Relaxed structures from a DFT study of Sb on B's site at the coherent twin boundary on (111) in BAs (F-43m); a rotation twin

They can include metastable forms, forms that only their symmetry keeps from distorting, and reference structures, such as a clean host or a free molecule. Many lattices were held, and may come from another functional. Learned potentials proposed many of the starting structures, and made any amorphous part.

A periodic cell with the fault and a point defect at one site (144 As, 143 B and 1 Sb atoms), relaxed in r2SCAN:
288
Lattice="10.1538 -5.8623 0 0 11.7246 0 0 0 33.2042" pbc="T T T"
As 8.458 -2.932 2.043
As 3.381 -0.001 2.046
As 6.765 -0.001 2.045
As 10.151 -0.003 2.042
As 1.689 2.93 2.046
As 5.073 2.93 2.046
As 8.457 2.93 2.043
As 3.381 5.861 2.046
As 6.765 5.861 2.043
As 10.15 5.861 2.046
As 1.689 8.793 2.043
As 5.072 8.794 2.042
B 10.15 -3.909 2.734
B 5.073 -0.978 2.734
B 8.458 -0.979 2.732
B 3.381 1.953 2.735
B 6.765 1.953 2.734
B 10.15 1.951 2.726
B 1.689 4.884 2.734
B 5.073 4.884 2.734
B 8.457 4.884 2.731
B 3.38 7.816 2.732
B 6.763 7.816 2.726
B 1.689 10.747 2.734
As 10.147 -3.91 4.803
As 5.071 -0.979 4.804
As 8.456 -0.98 4.801
As 10.148 1.949 4.79
As 3.379 1.952 4.805
As 6.764 1.951 4.804
As 1.687 4.883 4.804
As 5.071 4.883 4.804
As 8.454 4.882 4.799
As 3.378 7.816 4.801
As 6.76 7.816 4.79
As 1.686 10.745 4.803
B 6.764 -1.96 5.486
B 10.148 -1.956 5.492
B 1.687 0.975 5.493
B 5.071 0.975 5.495
B 8.459 0.975 5.485
B 3.379 3.906 5.494
B 6.763 3.905 5.491
B 10.146 3.897 5.479
B 1.684 6.839 5.486
B 5.072 6.84 5.485
B 8.447 6.84 5.479
B 3.379 9.768 5.492
As 10.14 3.893 7.541
As 8.44 6.837 7.542
As 6.766 -1.963 7.553
As 10.147 -1.957 7.562
As 1.677 0.969 7.563
As 5.073 0.972 7.565
As 8.461 0.972 7.552
As 3.378 3.908 7.564
As 6.761 3.905 7.561
As 1.682 6.843 7.553
As 5.071 6.843 7.552
As 3.378 9.768 7.561
B 6.777 -0.012 8.231
B 8.451 2.922 8.249
B 10.116 5.842 8.204
B 3.377 5.876 8.231
B 6.755 5.86 8.249
B 8.456 -2.938 8.25
B 3.378 -0.005 8.255
B 10.151 -0.003 8.254
B 1.684 2.929 8.255
B 5.072 2.929 8.256
B 1.683 8.794 8.25
B 5.072 8.794 8.254
As 8.455 -2.94 10.346
As 6.794 -0.02 10.312
As 8.455 2.917 10.344
As 10.103 5.834 10.275
As 0.002 5.859 10.35
As 3.378 5.895 10.312
As 6.752 5.865 10.344
As 1.68 8.794 10.346
As 5.074 -2.927 10.35
As 3.381 -0.001 10.35
As 1.689 2.93 10.35
As 5.08 2.933 10.352
B 1.641 0.948 10.947
B 6.77 -1.962 11.047
B 10.149 -1.959 11.049
B 5.113 0.957 10.994
B 8.465 0.968 11.048
B 6.77 3.91 11.048
B 10.137 3.892 11.039
B 3.385 3.951 10.993
B 1.686 6.846 11.047
B 5.069 6.848 11.048
B 8.438 6.834 11.039
B 3.378 9.769 11.049
As 1.072 0.62 12.867
As 5.37 0.834 13.022
As 3.407 4.237 13.021
As 6.797 -1.987 13.125
As 3.385 -1.948 13.125
As 8.501 0.955 13.129
As 10.109 3.847 13.124
As 0.006 3.907 13.124
As 6.771 3.911 13.124
As 8.384 6.833 13.125
As 1.676 6.882 13.125
As 5.077 6.887 13.129
B 10.044 -3.898 13.826
B 5.12 -1.03 13.82
B 8.468 -0.988 13.823
Sb 3.204 1.852 13.784
B 10.144 1.928 13.828
B 6.85 1.962 13.828
B 8.451 4.881 13.824
B 1.667 4.951 13.82
B 5.123 4.954 13.828
B 3.378 7.829 13.823
B 6.74 7.824 13.828
B 1.645 10.649 13.827
As 6.776 -3.899 15.904
As 1.701 -0.97 15.901
As 5.092 -0.97 15.903
As 8.475 -0.975 15.899
As 0.01 1.961 15.901
As 6.792 1.959 15.91
As 1.704 4.896 15.903
As 5.092 4.905 15.909
As 8.466 4.889 15.899
As 0.01 7.819 15.903
As 3.392 7.829 15.899
As 3.426 1.979 16.292
B 5.086 -2.924 16.598
B 8.473 -2.925 16.598
B 0.007 0.006 16.592
B 6.785 0.005 16.597
B 8.478 2.939 16.601
B 0.01 5.868 16.598
B 3.396 5.875 16.597
B 6.783 5.875 16.601
B 1.702 8.802 16.598
B 3.399 -0.034 16.664
B 1.67 2.963 16.664
B 5.149 2.974 16.671
As 5.087 -2.925 18.676
As 8.47 -2.922 18.674
As 0.01 0.008 18.668
As 3.397 -0.022 18.72
As 6.783 0.007 18.672
As 8.477 2.942 18.677
As 1.679 2.955 18.72
As 5.124 2.96 18.727
As 0.009 5.87 18.675
As 3.396 5.873 18.672
As 6.784 5.874 18.677
As 1.703 8.798 18.674
B 8.474 -4.875 19.363
B 6.779 -1.946 19.363
B 10.146 -1.935 19.391
B 1.698 0.982 19.372
B 5.096 0.983 19.375
B 8.473 0.987 19.363
B 3.398 3.924 19.375
B 6.806 3.932 19.4
B 1.702 6.846 19.363
B 5.089 6.847 19.363
B 0.014 9.779 19.363
B 3.395 9.756 19.392
As 8.473 -4.877 21.436
As 6.779 -1.947 21.436
As 1.7 0.983 21.442
As 5.092 0.984 21.444
As 8.472 0.985 21.436
As 3.397 3.92 21.444
As 1.702 6.846 21.436
As 5.087 6.846 21.436
As 0.012 9.779 21.436
As 3.395 -1.958 21.452
As 0 3.921 21.452
As 6.793 3.923 21.457
B 6.779 -3.901 22.125
B 1.703 -0.972 22.13
B 5.087 -0.973 22.13
B 8.465 -0.966 22.134
B 0.008 1.963 22.13
B 3.395 1.962 22.125
B 6.783 1.964 22.131
B 1.7 4.894 22.129
B 5.091 4.895 22.131
B 8.48 4.898 22.137
B 0.01 7.824 22.125
B 3.394 7.817 22.134
As 6.778 -3.902 24.194
As 1.7 -0.972 24.197
As 5.086 -0.972 24.197
As 8.466 -0.969 24.199
As 0.007 1.96 24.197
As 3.393 1.96 24.194
As 6.779 1.96 24.198
As 1.7 4.892 24.197
As 5.086 4.892 24.198
As 8.475 4.894 24.201
As 0.008 7.823 24.194
As 3.392 7.818 24.199
B 5.084 -2.927 24.886
B 8.468 -2.925 24.886
B 0.01 0.007 24.89
B 3.392 0.005 24.885
B 6.776 0.006 24.889
B 1.7 2.937 24.885
B 5.085 2.937 24.885
B 8.471 2.938 24.887
B 0.006 5.869 24.885
B 3.392 5.866 24.889
B 6.778 5.869 24.887
B 1.7 8.798 24.886
As 5.082 -2.928 26.976
As 8.466 -2.927 26.976
As 0.006 0.004 26.979
As 3.389 0.004 26.976
As 6.773 0.004 26.978
As 1.697 2.935 26.976
As 5.082 2.935 26.976
As 8.467 2.935 26.977
As 0.005 5.867 26.976
As 3.389 5.865 26.978
As 6.774 5.866 26.977
As 1.697 8.797 26.976
B 6.774 -3.905 27.67
B 1.697 -0.973 27.67
B 5.081 -0.974 27.67
B 8.466 -0.973 27.67
B 0.005 1.958 27.67
B 3.389 1.958 27.669
B 6.774 1.958 27.67
B 1.696 4.889 27.67
B 5.082 4.889 27.67
B 8.466 4.889 27.67
B 0.005 7.82 27.67
B 3.389 7.82 27.67
As 6.771 -3.907 29.736
As 1.694 -0.975 29.736
As 5.078 -0.976 29.735
As 8.463 -0.976 29.735
As 0.002 1.956 29.735
As 3.386 1.956 29.735
As 6.771 1.956 29.735
As 1.694 4.887 29.735
As 5.079 4.887 29.735
As 8.463 4.887 29.736
As 0.001 7.818 29.736
As 3.386 7.818 29.735
B 8.463 -4.884 30.423
B 3.386 -1.952 30.423
B 6.771 -1.952 30.423
B 1.694 0.979 30.423
B 5.078 0.978 30.423
B 8.463 0.978 30.423
B 0.002 3.91 30.423
B 3.386 3.91 30.423
B 6.77 3.91 30.423
B 1.694 6.841 30.423
B 5.078 6.841 30.423
B 0.001 9.772 30.423
As 8.46 -4.885 32.492
As 3.383 -1.953 32.491
As 6.768 -1.954 32.491
As 1.691 0.977 32.492
As 5.075 0.977 32.492
As 8.46 0.977 32.491
As -0.001 3.908 32.491
As 3.383 3.908 32.492
As 6.768 3.908 32.491
As 10.152 3.909 32.492
As 1.691 6.839 32.492
As 5.075 6.839 32.491
B 10.152 -5.862 33.18
B 5.074 -2.93 33.178
B 8.46 -2.931 33.179
B 3.383 0 33.18
B 6.767 0 33.18
B 10.152 -0.001 33.178
B 1.691 2.931 33.181
B 5.075 2.931 33.181
B 8.459 2.931 33.179
B 3.383 5.862 33.18
B 6.767 5.862 33.179
B 1.691 8.794 33.179

A periodic cell with the fault and a point defect at one site (144 As, 143 B and 1 Sb atoms), relaxed in r2SCAN:
288
Lattice="10.1538 -5.8623 0 0 11.7246 0 0 0 33.2042" pbc="T T T"
As 10.153 -5.862 2.038
As 5.075 -2.93 2.036
As 8.461 -2.93 2.036
As 3.383 0.001 2.039
As 6.768 0.001 2.038
As 10.152 0 2.036
As 1.691 2.932 2.039
As 5.075 2.932 2.038
As 8.459 2.932 2.036
As 3.383 5.863 2.038
As 6.768 5.862 2.036
As 1.691 8.794 2.036
B 6.768 -3.907 2.719
B 10.152 -3.908 2.726
B 1.691 -0.977 2.726
B 5.075 -0.976 2.726
B 8.46 -0.977 2.724
B 3.383 1.955 2.727
B 6.767 1.955 2.725
B 10.152 1.954 2.719
B 1.691 4.886 2.726
B 5.076 4.886 2.726
B 8.46 4.886 2.724
B 3.383 7.817 2.724
As 6.768 -3.908 4.782
As 10.152 -3.908 4.794
As 5.076 -0.978 4.794
As 8.461 -0.978 4.791
As 3.383 1.954 4.795
As 6.768 1.954 4.794
As 10.152 1.954 4.783
As 1.69 4.886 4.794
As 5.076 4.886 4.794
As 8.46 4.885 4.791
As 3.383 7.817 4.792
As 1.691 10.747 4.794
B 6.769 -1.959 5.475
B 10.152 -1.954 5.481
B 1.691 0.977 5.483
B 5.076 0.977 5.483
B 8.464 0.978 5.475
B 3.383 3.909 5.483
B 6.768 3.909 5.481
B 10.151 3.904 5.475
B 1.687 6.843 5.475
B 5.079 6.843 5.475
B 8.456 6.841 5.475
B 3.384 9.77 5.482
As 6.773 -1.962 7.54
As 10.152 -1.954 7.549
As 8.469 0.977 7.54
As 3.383 3.913 7.55
As 6.769 3.908 7.549
As 10.148 3.9 7.54
As 1.687 6.846 7.54
As 5.08 6.846 7.54
As 8.452 6.838 7.54
As 3.384 9.769 7.55
As 1.687 0.974 7.55
As 5.08 0.974 7.55
B 5.079 -2.928 8.241
B 8.463 -2.936 8.241
B 3.384 -0.004 8.238
B 6.787 -0.011 8.214
B 1.688 2.932 8.237
B 5.078 2.932 8.238
B 8.458 2.927 8.241
B 0.003 5.862 8.241
B 3.383 5.884 8.214
B 6.763 5.862 8.242
B 10.134 5.851 8.214
B 1.689 8.797 8.242
As 5.081 -2.928 10.336
As 8.462 -2.938 10.336
As 3.384 -0.009 10.329
As 6.8 -0.019 10.292
As 1.684 2.935 10.328
As 5.084 2.935 10.329
As 8.459 2.924 10.336
As 10.121 5.843 10.292
As 0.005 5.864 10.336
As 3.384 5.898 10.291
As 6.763 5.863 10.337
As 1.687 8.798 10.337
B 6.776 -1.961 11.036
B 10.151 -1.953 11.037
B 1.655 0.955 10.96
B 5.112 0.956 10.961
B 8.469 0.972 11.036
B 3.384 3.949 10.96
B 6.771 3.909 11.038
B 10.145 3.902 11.036
B 1.69 6.848 11.036
B 5.077 6.848 11.036
B 8.452 6.835 11.036
B 3.384 9.767 11.038
As 1.421 0.821 12.972
As 5.348 0.82 12.972
As 3.383 4.221 12.972
As 3.384 -1.951 13.113
As 6.8 -1.986 13.116
As 8.504 0.966 13.116
As 0.002 3.906 13.113
As 6.766 3.906 13.113
As 10.122 3.877 13.116
As 8.418 6.828 13.116
As 1.68 6.883 13.116
As 5.088 6.882 13.116
B 6.769 -3.909 13.819
B 10.084 -3.914 13.808
B 5.116 -1.034 13.808
B 8.469 -0.982 13.818
B 6.838 1.948 13.808
B 1.661 4.948 13.807
B 5.105 4.947 13.807
B 8.452 4.88 13.818
B 0 7.816 13.82
B 3.384 7.826 13.818
B 1.652 10.69 13.808
Sb 3.384 1.954 14.065
As 6.769 -3.907 15.901
As 10.153 -3.908 15.895
As 1.691 -0.976 15.896
As 5.078 -0.978 15.896
As 8.464 -0.978 15.897
As 6.77 1.954 15.895
As 1.692 4.887 15.895
As 5.077 4.887 15.895
As 8.458 4.884 15.897
As 0 7.817 15.902
As 3.384 7.821 15.897
B 10.152 -5.862 16.592
B 5.077 -2.931 16.592
B 8.461 -2.931 16.591
B 6.77 0 16.591
B 8.461 2.931 16.592
B -0.001 5.863 16.592
B 3.384 5.864 16.591
B 6.769 5.864 16.592
B 1.692 8.794 16.592
B 3.385 -0.079 16.681
As 3.385 1.955 16.72
B 1.623 2.971 16.681
B 5.146 2.972 16.681
As 10.152 -5.862 18.672
As 8.457 -2.926 18.675
As 3.384 -0.054 18.747
As 6.77 0 18.672
As 10.148 0.002 18.675
As 8.464 2.937 18.675
As 1.643 2.96 18.747
As 5.124 2.96 18.747
As 3.384 5.865 18.672
As 6.774 5.864 18.675
As 1.694 8.789 18.675
As 5.074 8.789 18.675
B 8.461 -4.88 19.358
B 6.764 -1.955 19.359
B 10.114 -1.93 19.413
B 1.681 0.972 19.382
B 5.086 0.972 19.382
B 8.46 0.982 19.358
B 3.383 3.921 19.382
B 6.807 3.932 19.414
B 1.688 6.838 19.359
B 5.079 6.838 19.358
B 3.384 9.727 19.413
B 0.003 9.77 19.359
As 8.461 -4.882 21.435
As 6.766 -1.953 21.435
As 1.684 0.974 21.448
As 5.083 0.974 21.448
As 8.459 0.979 21.435
As 3.383 3.918 21.447
As 1.69 6.839 21.435
As 5.076 6.839 21.435
As 0.001 9.772 21.435
As 10.134 -1.942 21.465
As 6.788 3.921 21.465
As 3.384 9.749 21.465
B 6.768 -3.907 22.123
B 10.148 -3.904 22.133
B 5.075 -0.982 22.133
B 8.449 -0.969 22.141
B 3.383 1.955 22.124
B 6.773 1.959 22.133
B 10.152 1.955 22.123
B 1.686 4.889 22.133
B 5.081 4.889 22.133
B 8.472 4.894 22.142
B 3.383 7.804 22.142
B 1.692 10.742 22.133
As 6.768 -3.907 24.193
As 10.15 -3.907 24.199
As 5.076 -0.978 24.199
As 8.453 -0.972 24.204
As 3.383 1.955 24.193
As 6.77 1.956 24.199
As 10.152 1.955 24.193
As 1.689 4.888 24.199
As 5.077 4.888 24.199
As 8.467 4.891 24.204
As 3.383 7.809 24.204
As 1.69 10.746 24.199
B 8.458 -2.929 24.887
B 0.002 0.003 24.893
B 3.383 0 24.884
B 6.765 0.003 24.893
B 10.15 0.002 24.887
B 1.69 2.933 24.884
B 5.076 2.933 24.883
B 8.462 2.934 24.886
B 3.383 5.86 24.892
B 6.77 5.865 24.887
B 1.69 8.792 24.887
B 5.075 8.792 24.887
As 8.459 -2.93 26.976
As -0.001 0.002 26.979
As 3.382 0.001 26.974
As 6.766 0.002 26.979
As 10.151 0.002 26.976
As 1.69 2.932 26.974
As 5.075 2.932 26.974
As 8.46 2.932 26.976
As 3.382 5.862 26.978
As 6.768 5.864 26.976
As 1.69 8.794 26.976
As 5.075 8.793 26.976
B 6.767 -3.907 27.669
B 10.152 -3.906 27.669
B 1.691 -0.976 27.669
B 5.074 -0.976 27.669
B 8.459 -0.976 27.669
B 3.383 1.955 27.667
B 6.767 1.956 27.669
B 10.152 1.955 27.67
B 1.69 4.886 27.669
B 5.075 4.886 27.669
B 8.46 4.887 27.669
B 3.383 7.817 27.669
As 6.768 -3.908 29.733
As 10.152 -3.907 29.733
As 1.691 -0.977 29.733
As 5.074 -0.977 29.732
As 8.46 -0.976 29.733
As 3.383 1.954 29.732
As 6.767 1.955 29.732
As 10.152 1.955 29.733
As 1.69 4.885 29.733
As 5.076 4.885 29.732
As 8.46 4.886 29.733
As 3.383 7.817 29.733
B 8.46 -4.885 30.42
B 3.383 -1.954 30.42
B 6.767 -1.953 30.419
B 10.152 -1.953 30.42
B 1.691 0.978 30.419
B 5.075 0.978 30.419
B 8.46 0.978 30.419
B 3.383 3.909 30.419
B 6.768 3.908 30.42
B 10.152 3.909 30.42
B 1.691 6.84 30.42
B 5.075 6.839 30.42
As 8.46 -4.885 32.487
As 3.383 -1.953 32.486
As 6.767 -1.953 32.486
As 10.152 -1.954 32.486
As 1.691 0.978 32.487
As 5.075 0.978 32.487
As 8.46 0.978 32.487
As 3.383 3.909 32.487
As 6.767 3.909 32.486
As 10.152 3.909 32.487
As 1.691 6.84 32.487
As 5.075 6.84 32.487
B 10.152 -5.861 33.175
B 5.075 -2.93 33.173
B 8.46 -2.93 33.173
B 3.383 0.001 33.175
B 6.767 0.001 33.174
B 10.152 0 33.173
B 1.691 2.932 33.175
B 5.075 2.932 33.175
B 8.459 2.932 33.173
B 3.383 5.863 33.175
B 6.767 5.862 33.173
B 1.691 8.794 33.173

A periodic cell with the fault and a point defect at one site (144 As, 143 B and 1 Sb atoms), relaxed in r2SCAN:
288
Lattice="10.1538 -5.8623 0 0 11.7246 0 0 0 33.2042" pbc="T T T"
As 3.392 -0.453 1.89
As 5.419 3.128 1.913
As 1.307 3.162 1.891
As 8.408 -2.921 2.052
As 0.004 0.002 2.053
As 6.77 0 2.053
As 10.115 0.041 2.051
As 8.509 2.943 2.051
As 3.385 5.862 2.053
As 6.804 5.897 2.051
As 1.674 8.741 2.052
As 5.093 8.739 2.051
B 8.454 -0.973 2.749
Sb 3.355 1.935 2.742
B 8.47 4.89 2.748
B 3.385 7.807 2.749
B 1.649 10.67 2.75
B 10.066 -3.908 2.75
B 5.127 -1.057 2.751
B 6.852 1.952 2.751
B 10.148 1.954 2.755
B 1.649 4.968 2.752
B 5.116 4.958 2.752
B 6.767 7.811 2.755
As 6.77 -3.909 4.83
As 10.149 -3.906 4.83
As 5.08 -0.985 4.831
As 8.457 -0.975 4.826
As 6.776 1.956 4.831
As 1.687 4.892 4.831
As 5.082 4.891 4.831
As 8.466 4.888 4.826
As -0.001 7.817 4.83
As 3.384 7.811 4.826
As 1.692 10.742 4.83
As 3.389 1.957 5.276
B 6.772 -1.958 5.526
B 10.15 -1.952 5.522
B 8.464 0.977 5.525
B 6.773 3.91 5.523
B 10.153 3.907 5.525
B 1.69 6.844 5.526
B 5.078 6.842 5.525
B 8.46 6.839 5.525
B 3.385 9.766 5.522
B 5.127 0.948 5.592
B 1.645 0.95 5.592
B 3.385 3.967 5.592
As 6.773 -1.957 7.601
As 10.151 -1.953 7.597
As 1.66 0.959 7.647
As 5.109 0.957 7.648
As 8.464 0.974 7.601
As 3.383 3.946 7.648
As 6.771 3.909 7.597
As 10.149 3.907 7.6
As 1.692 6.844 7.601
As 5.075 6.844 7.601
As 8.458 6.836 7.6
As 3.384 9.768 7.597
B 5.079 -2.929 8.29
B 8.461 -2.935 8.289
B 3.384 -0.007 8.299
B 6.794 -0.016 8.323
B 1.685 2.935 8.299
B 5.082 2.934 8.298
B 8.46 2.928 8.289
B 10.129 5.848 8.322
B 0.002 5.863 8.29
B 3.383 5.892 8.323
B 6.766 5.863 8.289
B 1.689 8.795 8.289
As 5.078 -2.93 10.384
As 8.461 -2.934 10.384
As 3.384 -0.003 10.39
As 6.78 -0.007 10.401
As 1.689 2.933 10.39
As 5.079 2.933 10.39
As 8.46 2.929 10.384
As 0.001 5.863 10.384
As 3.384 5.875 10.401
As 6.767 5.863 10.384
As 10.142 5.856 10.401
As 1.69 8.795 10.384
B 6.771 -1.959 11.085
B 10.151 -1.953 11.08
B 1.688 0.975 11.081
B 5.079 0.975 11.081
B 8.466 0.977 11.085
B 3.384 3.912 11.081
B 6.77 3.909 11.08
B 10.15 3.904 11.085
B 1.689 6.843 11.085
B 5.079 6.844 11.085
B 8.456 6.839 11.085
B 3.384 9.768 11.08
As 8.459 -4.885 13.15
As 6.77 -1.957 13.15
As 10.153 -1.954 13.146
As 1.692 0.977 13.147
As 5.077 0.977 13.147
As 8.464 0.978 13.15
As 3.385 3.909 13.147
As 6.77 3.909 13.146
As 1.69 6.841 13.15
As 5.079 6.841 13.15
As -0.001 9.768 13.15
As 3.384 9.769 13.146
B 6.769 -3.908 13.841
B 5.077 -0.978 13.834
B 8.461 -0.977 13.835
B -0.001 1.954 13.834
B 3.384 1.954 13.834
B 6.77 1.954 13.834
B 1.691 4.886 13.834
B 5.077 4.886 13.834
B 8.461 4.885 13.835
B 0 7.816 13.841
B 3.384 7.816 13.835
B 1.692 10.746 13.834
As 6.77 -3.908 15.906
As 1.693 -0.977 15.903
As 5.077 -0.977 15.903
As 8.462 -0.977 15.904
As 0 1.954 15.903
As 3.385 1.954 15.903
As 6.77 1.954 15.903
As 1.693 4.885 15.903
As 5.077 4.885 15.903
As 8.462 4.885 15.904
As 0 7.816 15.906
As 3.385 7.817 15.904
B 5.077 -2.931 16.592
B 8.462 -2.931 16.592
B 0 0 16.591
B 3.385 0 16.59
B 6.769 0 16.591
B 1.693 2.931 16.591
B 5.077 2.931 16.59
B 8.462 2.931 16.592
B 0 5.862 16.592
B 3.385 5.862 16.591
B 6.769 5.862 16.592
B 1.693 8.793 16.592
As 5.077 -2.931 18.66
As 8.462 -2.931 18.66
As 0.001 0 18.66
As 3.385 0 18.659
As 6.77 0 18.66
As 1.693 2.931 18.66
As 5.077 2.931 18.659
As 8.462 2.931 18.66
As 0.001 5.862 18.66
As 3.385 5.862 18.66
As 6.77 5.862 18.66
As 1.693 8.793 18.66
B 8.462 -4.886 19.348
B 3.385 -1.954 19.348
B 6.77 -1.955 19.348
B 1.693 0.977 19.348
B 5.077 0.977 19.348
B 8.462 0.977 19.348
B 0 3.908 19.348
B 3.385 3.908 19.348
B 6.769 3.908 19.348
B 1.693 6.839 19.348
B 5.077 6.839 19.348
B 0 9.77 19.348
As 8.462 -4.885 21.417
As 3.385 -1.954 21.416
As 6.77 -1.954 21.417
As 1.693 0.977 21.417
As 5.077 0.977 21.416
As 8.462 0.977 21.417
As 0 3.908 21.416
As 3.385 3.908 21.416
As 6.77 3.908 21.416
As 1.693 6.839 21.417
As 5.077 6.839 21.417
As 0.001 9.77 21.417
B 6.77 -3.908 22.105
B 1.693 -0.978 22.104
B 5.077 -0.978 22.104
B 8.462 -0.977 22.104
B 0.001 1.954 22.104
B 3.385 1.954 22.105
B 6.769 1.955 22.104
B 1.692 4.884 22.104
B 5.078 4.885 22.104
B 8.462 4.885 22.104
B 0 7.816 22.105
B 3.385 7.816 22.104
As 6.77 -3.908 24.172
As 1.694 -0.977 24.171
As 5.077 -0.977 24.171
As 8.462 -0.977 24.172
As 0.001 1.955 24.171
As 3.385 1.954 24.172
As 6.77 1.955 24.171
As 1.693 4.885 24.171
As 5.078 4.885 24.171
As 8.463 4.886 24.172
As 0.001 7.817 24.172
As 3.385 7.816 24.172
B 5.078 -2.931 24.862
B 8.462 -2.931 24.862
B 0.002 0.001 24.858
B 3.385 0 24.862
B 6.768 0.001 24.857
B 1.693 2.931 24.862
B 5.077 2.931 24.862
B 8.463 2.931 24.862
B 0.001 5.863 24.862
B 3.385 5.86 24.857
B 6.77 5.863 24.862
B 1.693 8.793 24.862
As 0.004 0.002 26.945
As 6.766 0.003 26.944
As 3.386 5.858 26.944
As 5.078 -2.932 26.952
As 8.461 -2.93 26.952
As 3.385 0 26.954
As 1.693 2.931 26.954
As 5.078 2.931 26.953
As 8.464 2.932 26.952
As -0.001 5.863 26.952
As 6.771 5.863 26.952
As 1.693 8.792 26.952
B 6.77 -3.908 27.648
B 1.693 -0.976 27.645
B 5.078 -0.976 27.644
B 8.455 -0.972 27.637
B 0.001 1.954 27.645
B 3.386 1.955 27.65
B 6.77 1.955 27.644
B 1.694 4.886 27.644
B 5.078 4.886 27.644
B 8.469 4.89 27.639
B 0.001 7.817 27.648
B 3.386 7.808 27.637
As 6.77 -3.908 29.717
As 10.152 -3.905 29.711
As 5.077 -0.98 29.71
As 8.449 -0.969 29.698
As 3.386 1.954 29.72
As 6.772 1.957 29.71
As 1.69 4.886 29.71
As 5.081 4.886 29.71
As 8.475 4.892 29.701
As 0.001 7.817 29.717
As 3.386 7.801 29.697
As 1.694 10.744 29.71
B 8.465 -4.883 30.405
B 6.767 -1.952 30.404
B 10.134 -1.941 30.369
B 1.691 0.976 30.405
B 5.08 0.976 30.405
B 8.46 0.98 30.404
B 3.386 3.911 30.405
B 6.789 3.919 30.374
B 1.693 6.836 30.404
B 5.079 6.836 30.404
B 3.386 9.746 30.369
B 0.004 9.772 30.405
As 10.119 -1.934 32.429
As 6.801 3.926 32.434
As 3.385 9.73 32.428
As 8.464 -4.881 32.48
As 6.764 -1.955 32.478
As 1.691 0.976 32.478
As 5.081 0.975 32.478
As 8.46 0.983 32.478
As 3.385 3.912 32.478
As 1.689 6.835 32.478
As 5.081 6.834 32.478
As 0.006 9.77 32.48
B 3.387 -0.052 33.095
B 1.649 2.958 33.096
B 5.117 2.954 33.104
B 8.453 -2.928 33.171
B 0 0 33.177
B 6.772 -0.001 33.177
B 10.147 0.006 33.17
B 8.47 2.935 33.171
B 3.385 5.865 33.177
B 6.777 5.867 33.171
B 1.691 8.784 33.171
B 5.079 8.784 33.17
